Computed values

- wurtzite AlN [P63mc], O on N's site next to a vacancy of Al, charge +1, spin 3/2, about Cs symmetry, nucleus: Al with 4 N at 1.87 to 1.88 Å, 1.88 Å from the atom with the most spin, mean of 2 alike, the higher in isotropic coupling's size of 2 such: HSE06 hybrid DFT (remark: a state with opposed spins is lower; the ground state is unsure; the isotropic part lacks core polarization) isotropic ²⁷Al hyperfine coupling a -9.66 MHz, axial ²⁷Al hyperfine coupling b (A∥ = a + 2b) 0.41 MHz
- neutral Li atom interacting with a neutral In atom in vacuum, lowest electronic state found, spin-unrestricted: scalar-relativistic r2SCAN expectation value of S² (0.8 Å apart) 2.01, expectation value of S² (0.9 Å apart) 2.02, expectation value of S² (1 Å apart) 2.02, expectation value of S² (1.1 Å apart) 2.02, expectation value of S² (1.2 Å apart) 2.02, expectation value of S² (1.3 Å apart) 2.02
- wurtzite GaN with Ca on 4.17% of the cation sites and Hf on 4.17% of the cation sites, stress-free, one quasi-random Ga44Ca2Hf2N48 cell, uniform polarization reversal through the layered hexagonal structure: DFT-LDA (remark: the same calculation in r2SCAN+rVV10 missed its lab check; real films switch at far lower fields) intrinsic coercive field from the path's steepest slope (forward) 35.8 MV/cm, intrinsic coercive field from the path's steepest slope (backward) 34.8 MV/cm
- gas-phase reaction Mn(triaz)2 → Mn(triaz) + triaz, triaz: 1,3-diisopropyltriazenido: a collision-limit estimate on ωB97M-V//PBE0-D3(BJ) (remark: not checked against measurements) log10 of an upper bound on the high-pressure rate constant in s⁻¹ (200 °C) -23.0, log10 of an upper bound on the high-pressure rate constant in s⁻¹ (300 °C) -15.3, log10 of an upper bound on the high-pressure rate constant in s⁻¹ (400 °C) -9.9
- amorphous InGaZnO4 of low density (5.24 g/cm³), Zn atom (neighbours O at 1.89, 1.90, 1.98 and 2.25 Å; nearest metal Ga at 2.70 Å; 4.62 Å from the defect) at an O vacancy (charge +1; the missing O was bonded to 1 In, 1 Ga and 1 Zn; nearest metals Ga at 1.5 Å, Zn at 2.0 Å, In at 2.4 Å, Zn at 3.0 Å and In at 3.6 Å): r2SCAN meta-GGA (remark: a learned potential made the glass; this form is never the stable one in HSE06) net s spin on the atom (in its PAW sphere) 0.005 electrons, net p spin on the atom (in its PAW sphere) 0.005 electrons, net d spin on the atom (in its PAW sphere) 0.002 electrons
- amorphous In-Ga-Zn oxide (In:Ga:Zn = 1:1:4), Zn atom (bonded to 4 O at 1.93 to 2.05 Å), defect-free, quenched sample 2: r2SCAN meta-GGA (remark: such values missed their lab check; a learned potential made the glass) quadrupole coupling C_Q of ⁶⁷Zn -17.4 MHz, field-gradient asymmetry η 0.39
- gaseous WF5(OtBu)⁻, doublet, anion of: (tert-butoxo)pentafluorotungsten: ωB97X-D3(BJ) Hirshfeld charge on the W atom 0.68 e, least positive Hirshfeld charge on one F atom -0.31 e, most positive Hirshfeld charge on one F atom -0.26 e, Hirshfeld charge on the tert-butoxo ligand -0.21 e, Hirshfeld spin population on the W atom 0.79, lowest Hirshfeld spin population on one F atom 0.00
- gas-phase dissociative ionization e⁻ + SiCpF3 → SiF3⁺ + Cp + 2 e⁻: B2GP-PLYP-D3(BJ)//ωB97X-D3(BJ) (remark: not checked against measurements) thermochemical threshold energy at 0 K 12.59 eV
- wurtzite-type Al₀.₇₅Sc₀.₂₅N with yttrium substituted on 8.33% of the cation sites, (0001) film at +2% biaxial strain, one quasi-random Al32Sc12Y4N48 cell, uniform polarization reversal through the layered hexagonal structure: DFT (PBEsol) (remark: the same calculation in r2SCAN+rVV10 missed its lab check; real films switch at far lower fields) intrinsic coercive field from the path's steepest slope (forward) 14.1 MV/cm, intrinsic coercive field from the path's steepest slope (backward) 12.8 MV/cm
- aqueous [SiO(OH)₃]⁻ ion, tetrahedral, singlet: B3LYP-D4/C-PCM with no outer waters highest harmonic wavenumber 3828 cm-1
- baddeleyite-type HfO₂, substitutional B impurity at the Hf site, charge +1, spin 1, about C1 symmetry, nucleus: B with 3 O at 1.36 to 1.40 Å and 1 Hf at 2.55 Å, part of the defect, 3.08 Å from the atom with the most spin: DD-PBE0 on HSE06 geometries (remark: a lower, rearranged state exists) isotropic ¹¹B hyperfine coupling a -0.17 MHz, axial ¹¹B hyperfine coupling b (A∥ = a + 2b) -0.32 MHz, quadrupole coupling eQVzz/h of ¹¹B 3.43 MHz, net spin on the atom (in its Voronoi cell) -0.001 electrons
- the reaction Rh(MeCp)(chd)(g) → Rh(s) + cyclo[C(CH2)CHCHCHCH](g) + C6H6(g) + 3/2 H2(g), chd: 1,3-cyclohexadiene: r2SCAN+rVV10//rev-vdW-DF2 (remark: this method missed its lab check, putting depositions too far uphill) electronic reaction energy 1.43 eV, reaction free energy with each gas at 1 bar (200 °C) -0.63 eV, reaction free energy with each gas at 1 bar (300 °C) -0.98 eV, reaction free energy with each gas at 1 bar (400 °C) -1.34 eV